Computed values

Q: What does r²SCAN give for Pb substituting for Cu at an intrinsic stacking fault (ISF) on (111) in cubic copper (Fm-3m, no. 225) (remark: this method missed its lab check)?
A: The change in the fault energy per 1% of sites (estimated for a dilute random solution) is -6.7 mJ/m².